{"compound": "trigonal NiPtAs2", "space_group": "P-3m1", "method": "HSEsol", "calculated band gap [eV]": 0.00}